Calculated properties

formula  space group  case  theory  electron affinity [eV]
chalcopyrite AgInSe2  I-42d  (110) surface, 10.9 Å film  HSEsol  4.50